Computed values

Calculations on AlB5P6 (space group Amm2) with PBEsol yield a density of states within about 0.4 eV of the Fermi level of 0.066 states/eV per atom.